First-principles data

Q: What does DFT-HSE06 give for ordered MgSe0.2S0.8 in I4/mmm?
A: The lattice thermal conductivity along a at 300 K by the Boltzmann equation in HSE06 is 7.88 W/(m K), the lattice thermal conductivity along b at 300 K by the Boltzmann equation in HSE06 is 7.88 W/(m K), the lattice thermal conductivity along c at 300 K by the Boltzmann equation in HSE06 is 5.34 W/(m K), the free path beyond which half of the heat is carried at 300 K by the Boltzmann equation in HSE06 is 31.6 nm, the mean lattice thermal conductivity with one isotope of each element at 300 K by the Boltzmann equation in HSE06 is 7.17 W/(m K) and the share of the heat-carrying phonons' scattering that is by four-phonon collisions at 300 K by the Boltzmann equation in HSE06 is 13.6 %.

Q: What does DFT-HSE06 give for Ta4Ba5O15 in P-3m1?
A: The lattice thermal conductivity along a at 300 K by the Boltzmann equation in HSE06 is 3.01 W/(m K), the lattice thermal conductivity along b at 300 K by the Boltzmann equation in HSE06 is 3.01 W/(m K), the lattice thermal conductivity along c at 300 K by the Boltzmann equation in HSE06 is 1.76 W/(m K), the free path beyond which half of the heat is carried at 300 K by the Boltzmann equation in HSE06 is 8.3 nm, the mean lattice thermal conductivity with one isotope of each element at 300 K by the Boltzmann equation in HSE06 is 2.60 W/(m K) and the share of the heat-carrying phonons' scattering that is by four-phonon collisions at 300 K by the Boltzmann equation in HSE06 is 11.1 %.

Task: estimate the DFT-HSE06 result for NdKO2 in R-3m.
Answer: lattice thermal conductivity along a at 300 K by the Boltzmann equation in HSE06 7.99 W/(m K), lattice thermal conductivity along b at 300 K by the Boltzmann equation in HSE06 7.99 W/(m K), lattice thermal conductivity along c at 300 K by the Boltzmann equation in HSE06 3.01 W/(m K), free path beyond which half of the heat is carried at 300 K by the Boltzmann equation in HSE06 21.0 nm, mean lattice thermal conductivity with one isotope of each element at 300 K by the Boltzmann equation in HSE06 6.41 W/(m K) and share of the heat-carrying phonons' scattering that is by four-phonon collisions at 300 K by the Boltzmann equation in HSE06 10.4 %

Q: What does DFT-HSE06 give for Ca2FeNbO6 in P21/c (remark: without scattering by spins)?
A: The lattice thermal conductivity along a at 300 K by the Boltzmann equation in HSE06 is 4.78 W/(m K), the lattice thermal conductivity along b at 300 K by the Boltzmann equation in HSE06 is 4.28 W/(m K), the lattice thermal conductivity along c at 300 K by the Boltzmann equation in HSE06 is 4.72 W/(m K), the mean lattice thermal conductivity with one isotope of each element at 300 K by the Boltzmann equation in HSE06 is 4.62 W/(m K) and the lattice thermal conductivity in its best direction at 300 K by the Boltzmann equation in HSE06 is 4.82 W/(m K).

Q: What does DFT-HSE06 give for spinel manganous ferrite in Fd-3m (remark: without scattering by spins)?
A: The lattice thermal conductivity along a at 300 K by the Boltzmann equation in HSE06 is 14.88 W/(m K), the lattice thermal conductivity along b at 300 K by the Boltzmann equation in HSE06 is 14.88 W/(m K), the lattice thermal conductivity along c at 300 K by the Boltzmann equation in HSE06 is 14.88 W/(m K), the mean lattice thermal conductivity with one isotope of each element at 300 K by the Boltzmann equation in HSE06 is 14.90 W/(m K) and the lattice thermal conductivity in its best direction at 300 K by the Boltzmann equation in HSE06 is 14.88 W/(m K).

Q: What does DFT-HSE06 give for iron trialuminide in P42/mnm?
A: The lattice thermal conductivity along a at 300 K by the Boltzmann equation in HSE06 is 11.06 W/(m K), the lattice thermal conductivity along b at 300 K by the Boltzmann equation in HSE06 is 11.06 W/(m K), the lattice thermal conductivity along c at 300 K by the Boltzmann equation in HSE06 is 8.92 W/(m K), the free path beyond which half of the heat is carried at 300 K by the Boltzmann equation in HSE06 is 51.4 nm, the mean lattice thermal conductivity with one isotope of each element at 300 K by the Boltzmann equation in HSE06 is 10.37 W/(m K) and the share of the heat-carrying phonons' scattering that is by four-phonon collisions at 300 K by the Boltzmann equation in HSE06 is 3.3 %.
When FeAl3 (C2/m) is measured, the thermal conductivity is 7.95 W/(m K) (thin reaction layer between steel and cast Al).

Q: What does DFT-HSE06 give for Mn5MgO8 in I-4m2 (remark: without scattering by spins)?
A: The lattice thermal conductivity along a at 300 K by the Boltzmann equation in HSE06 is 16.17 W/(m K), the lattice thermal conductivity along b at 300 K by the Boltzmann equation in HSE06 is 16.17 W/(m K), the lattice thermal conductivity along c at 300 K by the Boltzmann equation in HSE06 is 8.83 W/(m K), the mean lattice thermal conductivity with one isotope of each element at 300 K by the Boltzmann equation in HSE06 is 13.75 W/(m K) and the lattice thermal conductivity in its best direction at 300 K by the Boltzmann equation in HSE06 is 16.17 W/(m K).

Q: What does DFT-HSE06 give for NbLi5O5 in C2/m?
A: The lattice thermal conductivity along a at 300 K by the Boltzmann equation in HSE06 is 2.31 W/(m K), the lattice thermal conductivity along b at 300 K by the Boltzmann equation in HSE06 is 5.30 W/(m K), the lattice thermal conductivity along c at 300 K by the Boltzmann equation in HSE06 is 2.52 W/(m K), the free path beyond which half of the heat is carried at 300 K by the Boltzmann equation in HSE06 is 5.5 nm, the mean lattice thermal conductivity with one isotope of each element at 300 K by the Boltzmann equation in HSE06 is 3.40 W/(m K) and the share of the heat-carrying phonons' scattering that is by four-phonon collisions at 300 K by the Boltzmann equation in HSE06 is 19.2 %.